Computed values

- Rh monomer on the bare TiN(111) surface with Ti termination: rev-vdW-DF2 nearest-neighbour distance to Ti at the preferred adsorption site 2.44 Å, perpendicular height over the clean surface's highest atom, in the most favorable site 1.82 Å, Bader charge q in the most favorable site -1.09 e, abs(m_s) of the adatom from Hirshfeld partitioning, lowest-energy adsorption site 0.04 Bohr magnetons